First-principles data

| Compound | Symmetry | System | Theory | Theoretical Eg [eV] |
|---|---|---|---|---|
| Au2Mg | P63/mmc | on the lattice of Au2Al | sX-LDA | 0.00 |